First-principles data

According to r²SCAN+U+rVV10, MnCaRbCl<sub>5</sub> (space group No. 15) has a magnetization of 0.24 T.

At the r2SCAN meta-GGA level, Ga<sub>4</sub>Pt<sub>4</sub>La<sub>3</sub> (space group No. 71) shows a resistivity × MFP, worst axis of 25.1 ×10⁻¹⁶ Ω m².

At the r²SCAN + SOC level, K3TlIn2Br6 (space group C2/m) shows a spin splitting of the valence band of 0.00 meV, a linear spin-splitting coefficient for holes of 0.00 eV Å, an energy separation of the spin-split conduction bands of 0.00 meV and a spin-splitting strength α in the conduction band of 0.00 eV Å.

According to r2SCAN meta-GGA, tritin tetraoxide (Sn<sub>3</sub>O<sub>4</sub>) (space group No. 135) has a G-modulus of 20.1 GPa, a Young's modulus E of 54.8 GPa, a Poisson's ratio ν of 0.36, a ρ of 5.95 g/cc, a bulk modulus of elasticity of 64.2 GPa and a universal anisotropy index A^U of 9.2.

At the r2SCAN meta-GGA level, monoclinic barium bismuth oxide (space group No. 12) shows an elastic constant C<sub>11</sub> of 199 GPa, an elastic constant C<sub>12</sub> of 68.0 GPa, an elastic constant C<sub>13</sub> of 90.3 GPa, an elastic constant C<sub>22</sub> of 192 GPa, an elastic constant C<sub>23</sub> of 88.9 GPa and an elastic constant C<sub>33</sub> of 192 GPa.

At the r2SCAN meta-GGA level, LaPtSnH2 (space group P63/mmc) shows an optical absorption per unit volume of a small spherical particle in water between 400 and 700 nm of 17 μm²/μm³ and an optical absorption per unit volume of a small spherical particle in water between 700 and 1350 nm of 11 μm²/μm³.

At the r²SCAN+rVV10 level, InPb<sub>2</sub>Br<sub>5</sub> (space group No. 14) shows an energy above the ground-state hull of 0.0 meV atom⁻¹, an atomisation energy per atom of 3.02 eV atom⁻¹, a ρ of 6.22 g/cc and a SOC-corrected formation energy of -0.909 eV atom⁻¹.

At the r2SCAN meta-GGA level, Ru2HfSb (space group P4/mmm) shows a CIELAB lightness L* of 75, a colour parameter a* of 1, a CIELAB b* of 0.00 and a CIELAB chroma C* of 1.

When EuK2SiSe5 (P21/c) is measured, the density is 4.236 g/cm³ (monoclinic, 171 K, calculated from X-ray cell). According to r²SCAN+rVV10, EuK<sub>2</sub>SiSe<sub>5</sub> (space group No. 14) has a G-modulus of 14.9 GPa, a Young's modulus E of 38.1 GPa, a Poisson's ratio ν of 0.28, a ρ of 4.33 g/cc, a bulk modulus of elasticity of 28.8 GPa and a universal anisotropy index A^U of 0.55.

At the r²SCAN+rVV10 level, Ag<sub>4</sub>Br<sub>5</sub>F<sub>2</sub> (space group No. 12) shows an average Bader volume of Ag of 18.0 Å³, an average Bader volume of Br of 30.9 Å³ and an average Bader volume of F of 13.7 Å³.

At the r2SCAN meta-GGA level, VNpSr<sub>2</sub>O<sub>6</sub> (space group No. 14) shows an electron effective mass in a direction tilted 2 degrees from the perpendicular to the ab plane of 2.8 mₑ, an effective electron mass in the b direction of 10 mₑ and a m<sub>e</sub>* at 2° from a of 18 mₑ.

According to r2SCAN meta-GGA, CuZr<sub>2</sub>GeSi<sub>3</sub> (space group No. 63) has a bare plasma frequency ω<sub>pl</sub> of 3.48 eV, a Fermi velocity v<sub>F</sub> (rms) of 5.46 ×10⁵ m/s, a bulk resistivity × electron mean free path of 23.5 ×10⁻¹⁶ Ω m², a minimum plasma frequency of 2.18 eV, a largest principal plasma frequency of 4.09 eV and a resistivity scaling figure of merit ρλ for the best axis of 17.2 ×10⁻¹⁶ Ω m².

At the r2SCAN meta-GGA level, Sn<sub>4</sub>Cu<sub>4</sub>Tm<sub>3</sub> (space group No. 12) shows a bare plasma frequency ω<sub>pl</sub> of 3.18 eV, a Fermi velocity v<sub>F</sub> (rms) of 6.05 ×10⁵ m/s, a bulk resistivity × electron mean free path of 31.9 ×10⁻¹⁶ Ω m², a minimum plasma frequency of 2.48 eV, a largest principal plasma frequency of 3.89 eV and a resistivity scaling figure of merit ρλ for the best axis of 23.0 ×10⁻¹⁶ Ω m².

According to r2SCAN meta-GGA, IrCuZnGa (space group F-43m) has a Bader partial charge averaged over Ir sites of -1.21 e, a Bader partial charge averaged over Cu sites of 0.13 e, a Bader partial charge averaged over Zn sites of 0.48 e and a Bader partial charge averaged over Ga sites of 0.60 e.

At the r²SCAN+rVV10 level, InBaCsCl<sub>6</sub> (space group No. 163) shows a cell volume per atom of 36.3 Å³/atom.

At the r²SCAN+rVV10 level, silver(I) carbonate (Ag<sub>2</sub>CO<sub>3</sub>) (space group No. 15) shows an electron effective mass m<sub>e</sub>* at 4° to [101] of 0.43 mₑ, an effective electron mass in the b direction of 0.58 mₑ and an electron effective mass m<sub>e</sub>* at 20° to [10−1] of 1.5 mₑ.

According to r2SCAN meta-GGA, Al<sub>15</sub>Ir<sub>7</sub>Ti<sub>8</sub> (space group No. 44) has a computed bandgap energy of 0.00 eV.

At the r2SCAN meta-GGA level, Au2HfAl (space group Fm-3m) shows a Bader partial charge averaged over Au sites of -1.61 e, a Bader partial charge averaged over Hf sites of 1.83 e and a Bader partial charge averaged over Al sites of 1.38 e.

In experiments on Ca2Nb2O7 (phase not stated), the density is 4.39 g/cm³. At the r2SCAN meta-GGA level, calcium pyroniobate (Ca<sub>2</sub>Nb<sub>2</sub>O<sub>7</sub>) (space group No. 2) shows a G-modulus of 33.9 GPa, a Young's modulus E of 89.7 GPa, a Poisson's ratio ν of 0.32, a ρ of 3.86 g/cc, a bulk modulus of elasticity of 83.5 GPa and a universal anisotropy index A^U of 1.1.

At the r2SCAN meta-GGA level, YSc6Zr (space group P-6m2) shows an electronic density of states at the Fermi level N(E<sub>F</sub>) of 1.05 per eV per atom.

At the r2SCAN meta-GGA level, AuScBa (space group No. 129) shows a Bader partial charge averaged over Ba sites of 1.01 e, a Bader partial charge averaged over Sc sites of 1.45 e and a Bader partial charge averaged over Au sites of -2.46 e.

At the r2SCAN meta-GGA level, CuNi<sub>14</sub>Nb (space group No. 123) shows an average Bader volume of Nb of 11.9 Å³, an average Bader volume of Ni of 10.9 Å³ and an average Bader volume of Cu of 10.6 Å³.

According to r2SCAN meta-GGA, PdCu<sub>2</sub>Cl<sub>4</sub> (space group No. 87) has an energy above the ground-state hull of 38 meV atom⁻¹, an atomisation energy per atom of 3.06 eV atom⁻¹ and a ρ of 3.92 g/cc.

At the r2SCAN meta-GGA level, VCrP4 (space group Cm) shows an elastic constant C<sub>46</sub> of 14.7 GPa.

According to r2SCAN meta-GGA, Ni3Pd3Pt (space group R-3) has a G-modulus of 64.9 GPa, a Young's modulus E of 175 GPa, a Poisson's ratio ν of 0.35, a ρ of 12.3 g/cc, a bulk modulus of elasticity of 192 GPa and a universal anisotropy index A^U of 0.66.

According to r2SCAN meta-GGA, InAu<sub>2</sub>Pd<sub>6</sub> (space group No. 12) has a Bader partial charge averaged over Pd sites of -0.07 e, a Bader partial charge averaged over Au sites of -0.26 e and a Bader partial charge averaged over In sites of 0.93 e.

According to r2SCAN meta-GGA, FeMn<sub>2</sub>Cr (space group No. 123) has a real permittivity ε′ at 633 nm of 14 and an optical dielectric constant (imaginary part, 633 nm) of 22.

According to r²SCAN+rVV10, NdCeNa<sub>2</sub>Se<sub>4</sub> (space group No. 10) has a cell volume per atom of 27.1 Å³/atom.

At the r2SCAN meta-GGA level, KEr2CuS4 (space group Cmcm) shows a ΔE<sub>f</sub> of -1.93 eV atom⁻¹.

At the r²SCAN shifted to the HSE06 gap level, Y<sub>2</sub>CN<sub>3</sub>I (space group No. 65) shows a photon energy at which the direct absorption coefficient reaches 1 μm⁻¹ of 3.43 eV, a computed blueshift of the absorption onset from the bandgap of 0.67 eV, a photon energy at which the direct absorption coefficient reaches 10 μm⁻¹ of 4.65 eV, an optical absorption coefficient for vertical transitions at a wavelength of 589 nm of 0.00 per μm and a maximum theoretical PV efficiency for a 0.5-micrometer-thick absorber (direct absorption only) of 1.2 %.

At the r2SCAN meta-GGA level, W<sub>3</sub>Sc<sub>2</sub>Si<sub>4</sub> (space group No. 62) shows an electronic density of states at the Fermi level N(E<sub>F</sub>) of 0.30 per eV per atom.

According to r2SCAN meta-GGA, Eu3ThAl8 (space group R3m) has a cell volume per atom of 21.5 Å³/atom.